Computed values

crystal; system; method; e²Qq/h (¹⁴N) [MHz]; local spin population from Voronoi analysis [electrons]
w-aluminium nitride; Zn at the Al position paired with Y at the Al position, charge +1, spin 1, about C1 symmetry, nucleus: N with 2 Al at 1.87 to 1.93 Å, 1 Zn at 1.96 Å and 1 Y at 2.18 Å, with the most spin; r2SCAN on HSE06 geometries; 3.42; 0.556